Computed values

At the r2SCAN+rVV10 level, a loss peak (mostly the antisymmetric Si-O stretch of O bonded to two Si) in the infrared difference spectrum (after less before, reacting groups only, field normal to the surface, 20 cm-1 line width) of the step O-SiMe3* + Si2Cl6 → O-Si(SiCl3)Cl2* + SiMe3Cl (earlier: SiMe3(NMe2) binds at O-H and loses NMe2 as HNMe2; SiCl3 = trichlorosilyl) on α-cristobalite SiO2(101) surface with 4.9 single silanol groups per nm² (lateral cell size 1.6 nm²) (remark: such values missed their lab check in r2SCAN+rVV10; the product may have lower forms) shows a harmonic wavenumber of 1085 cm-1.

According to DFT (r2SCAN), an O atom (bonded to 3 In; 3.46 Å from the defect) at an O vacancy (charge 0; the missing O was bonded to 3 Ga; nearest metals Ga at 1.5 Å, In at 2.2 Å, Ga at 2.8 Å, Ga at 2.9 Å and Ga at 3.4 Å) in a-InGaO (In:Ga = 1:2) (remark: such values missed their lab check; a learned potential made the glass) has a quadrupole coupling C_Q of ¹⁷O of 5.50 MHz and a field-gradient asymmetry η of 0.86.

According to r2SCAN molecular dynamics, one impact of a neutral 50 eV Ar atom on Si(111), with one CH3 on each top Si atom (incident along the normal, aimed at a point 0.1 Å from the highest Si atom, on a line that passes 0.96 Å from H 2.3 Å above the top and 0.99 Å from H 2.3 Å above the top, slab at 0 K, depths below the host's highest atom, negative above it) (remark: one trajectory, not a mean) has a distance from the projectile to its nearest atom (at 28 fs) of 1.37 Å, a distance from the projectile to its nearest atom (at 40.7 fs) of 2.57 Å, a distance from the projectile to its nearest atom (at 73.4 fs) of 2.32 Å, a distance from the projectile to its nearest atom (at 143.6 fs) of 2.92 Å, a distance from the projectile to its nearest atom (at 224.1 fs) of 3.08 Å and a distance from the projectile to its nearest atom (at 304.7 fs) of 3.13 Å.

According to RPBE//rev-vdW-DF2, PtF6 adsorbed on Si-terminated PtSi(011) (axes b < a < c) precovered with 3.8 CH3 per nm² (simulation cell of 1.58 nm² in the surface plane) (remark: the same calculation in rev-vdW-DF2 missed its lab check on clean surfaces; an adsorbed state may be short-lived; it may split as it lands) has an adsorption energy (negative if bound) of -6.04 eV.

At the PBEsol on rescaled r2SCAN geometries level, cleavage on the (0001) plane of Re in P63/mmc (cut between atomic planes 2.23 Å apart) (remark: not checked against measurements; in r2SCAN the structure is unstable, or nearly so, even before it's strained; may depend on the slab's thickness) shows a relaxed work of separation (both faces together, in the 1×1 cell) of 6.00 J/m².

At the DFT-PBEsol level, the band of the antisymmetric N-H stretch of weakly hydrogen-bonded NH2 bonded to Si (one mode per cell) at the reacting site after the step N-H* + Ru(EtCp)(dmpd) → N-Ru(EtCp)* + Hdmpd (dmpd = 2,4-dimethylpentadienyl) on β-Si3N4(0001) with 6.0 NH2 and 6.0 NH per nm² (1.5 nm² cell) (remark: not checked against measurements; the product may have lower forms; rough, from few k-points) shows an infrared intensity (per cell, summed over both in-plane directions) of 440 km/mol.

At the PBEsol on HSE06 geometries level, a Ga–Y defect pair (Ga_Hf–Y_Zr) in ordered Hf0.5Zr0.5O2 in No. 7 (polar orthorhombic phase, Hf and Zr in alternate (001) planes, charge -1, spin 1/2, about C1 symmetry, nucleus: Y with 8 O at 2.13 to 3.05 Å, part of the defect, 2.42 Å from the atom with the most spin) (remark: this charge is never the stable one) shows a net spin on the atom (in its Voronoi cell) of -0.003 electrons.

At the PBE0-D3(BJ)//ωB97X-D3(BJ) level, the gas-phase N2H4 oxidative addition to Rh(Me-amd)(CO)2 (product Rh(Me-amd)(NH2)2(CO)2) (Me-amd: N,N'-dimethylacetamidinate) (remark: the same calculation in ωB97M-V missed its lab check on transition metals' reaction enthalpies) shows a reaction enthalpy at 298 K of 22.1 kJ/mol.

At the RPBE//r2SCAN+rVV10 level, the removal of one surface atom as GaF3(g) on F-covered GaAs(110) at a coverage of 4.4 F atoms/nm², starting from the clean surface (lateral cell area of 1.35 nm²) (remark: not checked against measurements; a rebuilt layer, which a real surface needn't reach; an upper bound) shows a removal energy (at the easiest site found, with any ligands taken from the surface) of 2.35 eV.

According to HSE06 on r2SCAN geometries, an O atom (bonded to 3 In and 1 Ga; 3.68 Å from the defect) at interstitial H (charge -1; as a hydroxyl; nearest metals In at 2.5 Å, In at 2.7 Å, In at 2.8 Å, Ga at 2.8 Å and Ga at 2.9 Å) in amorphous mixed oxide of indium, gallium and zinc in the atomic proportions 10:1:1 (remark: such values missed their lab check; a learned potential made the glass; it may ionize in a larger cell; metals trap two of the electrons, and in HSE06 such forms are almost never as stable as charge +1) has a quadrupole coupling C_Q of ¹⁷O of 3.32 MHz.

At the rev-vdW-DF2 on r2SCAN+rVV10 geometries level, one Zr atom on free-standing monolayer GaSe with one Se vacancy in the upper face (remark: not checked against measurements; assumes that the spin changes freely; a lower state that displaces an atom of the sheet isn't counted) shows a barrier to pass through the sheet from its deepest site of 2.85 eV.

According to DFT-PBEsol, platinum interstitial at the 60-degree dislocation with a 1/2⟨110⟩ Burgers vector in platinum in No. 225 (b = 1/2⟨110⟩, line direction ⟨110⟩, slip plane (111), defect spacing of 8.3 Å along the line) (remark: the same calculation in r2SCAN missed its lab check in other metals; may not be converged with the cell's size) has a binding energy to the dislocation (positive if they attract) of 5.05 eV.

According to r2SCAN+rVV10, an In atom (in C2H6In; bonded to 2 C, and to 2 O of the surface) of the adsorbed product of the step O-H* + InMe3 → O-InMe2* + CH4 on hydroxylated monoclinic HfO2(-111), with 2.3 terminal OH, 2.3 bridging OH and 2.3 H2O per nm² (coverage 0.76 per nm²) (remark: the product may have lower forms) has a shortest bond length In-C of 2.15 Å, a longest bond length In-C of 2.16 Å, a shortest bond length In-O (to the surface) of 2.14 Å, a longest bond length In-O (to the surface) of 2.21 Å and a height above the adsorbate-free surface's top heavy atom of 1.2 Å.

According to PBEsol on rescaled r2SCAN geometries, argon trapped by the scandium vacancy in AlSc in No. 221 (Ar coordinated by 8 Al and 6 Sc) (remark: not checked against measurements) has a binding energy of interstitial Ar to the vacancy (positive if they attract, without zero-point energy) of 3.51 eV and a binding energy of interstitial Ar to the vacancy (positive if they attract, with zero-point energy from r2SCAN) of 3.53 eV.

According to r2SCAN+rVV10 with HSE06 band edges, interstitial H (H_i) in orthorhombic diantimony triselenide (Δμi = 0 for all elements, relative to the elemental phases) (remark: a lower state may be missing; not checked against measurements) has a formation energy with Fermi level in mid gap of 0.34 eV and a most stable charge with Fermi level in mid gap of 1 e.

At the hybrid DFT (HSE06) level, a Pt substitutional on Zn (Pt_Zn) in ordered Mg0.25Zn0.75Se in No. 215 (chemically ordered alloy) shows a highest stable charge of 1 e.

According to r2SCAN+rVV10, the reaction H* + Br* → HBr(g) (recombinative desorption) at neighbouring atoms of two dimers in one row (Ge-H and Sn-Br) on otherwise unpassivated Ge(001)-(2×1) (2.56 nm² slab cell) (remark: this method missed its lab check on barriers; no saddle was found) has an activation barrier of 1.87 eV.

According to harmonic transition-state theory on optB88-vdW//rev-vdW-DF2, the reaction Rh(CH2CHCHCH2)(Cp)* → Rh(CH2CHCHCH2)* + (Cp)* on Rh(111) precovered with 10.2 O per nm² (simulation cell of 1.57 nm² in the surface plane) (remark: the same calculation in rev-vdW-DF2 missed its lab check on clean surfaces' barriers; the saddle has no imaginary mode on a rigid slab; may be too fast, as any rise to the separated fragments isn't counted) has a log10 of the reaction probability per collision from the gas (300 °C, if the layer doesn't block it) of 0.0.

At the DFT (r2SCAN) level, solute Co atoms in niobium trialuminide in No. 139 (chemical potentials bounded by the elemental phases or spontaneous vacancy formation, competing compounds not considered) (remark: this method missed its lab check) shows an equilibrium activation energy of diffusion by Al vacancies, from its most stable site (Nb-rich) of 3.18 eV and an equilibrium activation energy of diffusion by Al vacancies, from its most stable site (Al-rich) of 4.89 eV.

At the rev-vdW-DF2 level, an ordered monolayer of the alkene C13H24 (Ge-H* + R-CH=CH2 → Ge-CH2CH2R*, R = undec-10-enyl) on H–Ge(100)-2×1 (two H per dimer, one on each Ge) (Γ = 3.13 molecules nm⁻², 1/cell) (remark: this kind of calculation missed its lab check; such changes were mostly too negative) shows a change in work function on coating (the step in the vacuum level, with no band bending) of -0.52 eV.

At the one-shot HSE06 on r2SCAN+rVV10 orbitals and geometries level, an isolated (100)-oriented ZnO film with 6 cation layers, taken from the body-centred tetragonal P42/mnm structure (Miller indices referred to a 5.5 × 5.5 × 3.3 Å cell, 2×1 surface cell, 2 H2O adsorbed per 36 Å² cell on each surface) (remark: not checked against measurements; sensitive to the arrangement of H; the k-mesh can miss a band edge) shows an ionisation energy (mean of both faces) of 6.80 eV, an electron affinity (mean of both faces) of 3.92 eV and a calculated band gap (counting any surface states) of 2.88 eV.

According to r2SCAN-D4//ωB97X-D3(BJ), the gas-phase addition MoOCl4 + HF → Mo(OH)Cl4F (remark: not checked against measurements) has an activation enthalpy at 298 K (from separated reactants, singlet path) of 74.2 kJ/mol.

According to binary-encounter-Bethe (BEB) theory on G0W0 levels//ωB97X-D3(BJ), gaseous SiF4 (name: silicon tetrafluoride) (remark: not checked against measurements) has a total electron-impact ionization cross section at 500 eV of 4.05 Å² and a total electron-impact ionization cross section at 1000 eV of 2.59 Å².

According to harmonic transition-state theory on RPBE//rev-vdW-DF2, AlH3(N(CH3)3)* decomposition to AlH3* and N(CH3)3* on the aluminum-terminated (100) surface of NiAl has a log10 of the forward rate constant in s⁻¹ (200 °C) of 6.5, a log10 of the forward rate constant in s⁻¹ (300 °C) of 7.9, a log10 of the forward rate constant in s⁻¹ (400 °C) of 8.8, a log10 of the backward rate constant in s⁻¹ (300 °C, per site at unit coverages) of 10.5 and a log10 of the reaction probability per collision from the gas (300 °C) of 0.0.